RPBE//rev-vdW-DF2 gives AlH2(CH3) adsorbed on Al/Cu-terminated θ-CuAl2(101) (remark: the same calculation in rev-vdW-DF2 missed its lab check on binding energies) an adsorption Gibbs free energy ΔG_ads(T, p) at T = 200 °C and p = 10 Pa, harmonic approximation of 0.16 eV, an adsorption Gibbs free energy ΔG_ads(T, p) at T = 300 °C and p = 10 Pa, harmonic approximation of 0.42 eV and an adsorption Gibbs free energy ΔG_ads(T, p) at T = 400 °C and p = 10 Pa, harmonic approximation of 0.68 eV.